Simulation summary

crystal	space group	method	remark	top optical phonon [cm-1]
SnGeSeTe	R3m	PET-OMAD-S (machine-learned potential)	without LO-TO splitting	164